crystal  space group  method  result
Cu2 Mg6 Pd1  I4/mmm, No. 139  DFT (r2SCAN)  formation energy -0.20 eV/atom
CsCuF4  I4/mcm  the Bethe-Salpeter equation (on r²SCAN's bands)  binding energy of the lowest singlet exciton by the Bethe-Salpeter equation 4.425 eV; separation of the lowest singlet from the first that isn't dark 1652 meV; height of the lowest singlet exciton above the lowest triplet 873.7 meV
Sr2ScTaO6  P21/c  G₀W₀@r²SCAN  least direct gap by G0W0 from r2SCAN 5.82 eV; excess of the least direct gap over the band gap by G0W0 from r2SCAN 0.03 eV
Ir1 Sb1 Te1  P213, No. 198  r²SCAN+rVV10  lowest optical vibration at Γ 96 cm⁻¹; highest vibration at Γ, with the longitudinal shift 223 cm⁻¹; mean frequency of the polar vibrations 158 cm⁻¹